Calculated properties

When RhNi2Pt2 (space group C2/m) is calculated with DFT-r2SCAN, the density is 15.16 g/cm³, the mean distance to the nearest neighbour is 2.613 Å, the lattice constant a is 8.333 Å, the lattice constant b is 3.783 Å, the lattice constant c is 5.875 Å and the β of the conventional cell is 133.8 °.